DFT results

Formula; Symmetry; System; Functional; Mean interatomic distance between zirconium and its 14 nearest neighbouring atoms [angstrom]
FeNbZr; Pmmn; 2 + 2 superlattice; DFT-PBEsol; 2.992